Within r2SCAN, In_Hf-In_Hf in m-HfO2 is found to have a metastable acceptor level (0/-) above Ev of 0.62 eV and a metastable double acceptor level (-/2-) above Ev of 0.27 eV.